hexagonal boron nitride, aluminum substituting for boron complexed with beryllium substituting for boron, at the measured lattice, charge 0, spin 1/2, about C1 symmetry, nucleus: B with 3 N at 1.41 to 1.44 Å, 1.41 Å from the atom with the most spin
functional: PBEsol on HSE06 geometries
¹¹B Fermi contact term A_iso: -16.0 MHz
dipolar hyperfine coupling T of ¹¹B (A∥ = a_iso + 2T): 2.67 MHz
¹¹B quadrupolar coupling constant CQ: 3.56 MHz
Voronoi spin population of the atom: 0.004 electrons